Simulation summary

DFT-PBEsol predicts that BiInCdTe (R3m, rhombohedral) has an elastic tensor component C44 of 12.71 GPa, a Voigt-Reuss-Hill Poisson ratio ν_VRH of 0.328, a vL (polycrystal) of 2.968 km s⁻¹, an aggregate shear-wave velocity VS of 1.503 km s⁻¹ and a Debye characteristic temperature from elastic data of 151.8 K. WC predicts that CuAgBaSi (R3m, rhombohedral) (remark: doubtful: it includes the strain energy of another functional's geometry) has an enthalpy of formation of -0.22 eV atom⁻¹. DFT-PBEsol predicts that SnSi₆C (Cm, monoclinic) has an enthalpy of formation of 0.19 eV atom⁻¹. MS-PBEl gives PtLaAs (I4₁md, tetragonal) an electronic density of states near the Fermi level (within about 0.2 eV) of 0.453 states/eV per atom. SCAN predicts that MgSrSb (I4/mmm, tetragonal) has a calculated bandgap of 0.00 eV. optB88-vdW+SOC predicts that Fe₃VZr₂ (R3̄m, rhombohedral) (under an applied pressure of 4 GPa) (remark: doubtful) has an electronic density of states near the Fermi level (within about 0.2 eV) of 1.163 states/eV per atom, a largest local magnetic moment (spin contribution) of 1.284 μ_B and a maximum on-site orbital magnetic moment (absolute value) of 0.050 μ_B. MACE-MPA-0 (machine-learned potential) predicts that Co₅FeGe₂ (I4/mmm, tetragonal) has an enthalpy of formation of -0.07 eV atom⁻¹. DFT-PBEsol predicts that Rb₃KBr₃ClF₄ (Amm2, orthorhombic) has an aggregate shear-wave velocity VS of 1.516 km s⁻¹ and a Debye characteristic temperature from elastic data of 172.6 K. DD-r2SCANH gives RhLiNa₂Cl₆ (R3, rhombohedral) (under uniaxial strain of +0.8% in the [0001] direction) a calculated lowest direct bandgap of 5.669 eV. DFT-PBEsol predicts that InV₂C (P6₃/mmc, hexagonal) has a room-temperature resistivity of 21.1 μΩ-cm. DFT-r2SCAN predicts that cadmium silicon diphosphide chalcopyrite (remark: without LO-TO splitting) has a highest optical phonon frequency at Γ of 479 cm^-1. DFT-r2SCAN predicts that Pb3GeSn2S2Se4 (Amm2) has an enthalpy of formation of -0.48 eV atom⁻¹. DFT-r2SCAN gives In₄PAs₃ (Amm2, orthorhombic) an average volume per atom of 27.8 Å^3/atom. DFT-r2SCAN gives Al₂Zn₂MgCa (P3̄m1, trigonal) (lattice parameters set to BaMgZn₂Al₂ values) a room-temperature resistivity of 26.8 μΩ-cm. PBEsol+DMFT gives V₂MgBr₆ (C2/m, monoclinic) (lattice parameters set to MgV₂Cl₆ values) a maximum long-time d-shell magnetic moment in the paramagnetic phase of 2.970 μ_B and a largest unscreened (instantaneous) d-shell local moment of 3.072 μ_B. r2SCAN+D3(BJ)-ATM gives Ca₄N₂ClI (R3̄m, rhombohedral) an εs of 12.7. DFT-PBEsol predicts that calcium pyrovanadate (P1̄, triclinic) (under uniaxial strain of +1.5% in the [010] direction) has an energy difference ΔE with respect to the unstrained lattice of 1.014 meV atom⁻¹ and an applied uniaxial stress (σ > 0 for tension) of 1.671 GPa. r2SCAN+SOC predicts that NbVAl (Imma) has an average volume per atom of 15.6 Å^3/atom. DFT-HSE06 gives Ag₂ZnAuLa₂ (Cm, monoclinic) a calculated bandgap of 0.00 eV. DFT-HSE06 predicts that Al₃ScZn₂O₈ (R3̄m, rhombohedral) has a calculated bandgap of 5.46 eV. r2SCAN+D3(BJ) predicts that BiSbSSe₂ (Cm, monoclinic) has a conduction-band effective mass of 0.20 m0. DFT-HSE06 gives TlLi₂AsBr₆ (R3̄, rhombohedral) (lattice parameters set to Li₂TlSbBr₆ values) a lowest zone-center optical phonon frequency (negative if imaginary) of -32.56 cm^-1. DFT-r2SCAN gives Pd₄Ru₂Sc₃Zr₃ (I4/mmm, tetragonal) an average volume per atom of 17.8 Å^3/atom. DFT (LDA) gives LiHg2TlTe2Se2 (C2) (remark: doubtful: it includes the strain energy of another functional's geometry) an enthalpy of formation of -0.32 eV atom⁻¹.